Simulation summary

We ran HSE06 on Cs2DyErSe4 (space group P-3m1) (remark: 4f levels left out) and found that its calculated least direct gap is 3.43 eV. We ran HSE06 on RbReCl4 (space group Cmcm) and found that its calculated least direct gap is 1.67 eV, its calculated band gap with spin-orbit coupling is 1.63 eV and its calculated least direct gap with spin-orbit coupling is 1.66 eV.